DFT results

Compound	Symmetry	Functional	Remark	net spin moment [μB per atom]
MgCoGa	No. 129	DFT (r2SCAN)	the magnetic order is undecided	0.0
MgTeO4	P2/c	r2SCAN+rVV10	-	0.0
Mg2OsH6	Fm-3m	r2SCAN+D3	-	0.0
RbSbBr4	No. 52	r2SCAN+rVV10	-	0.0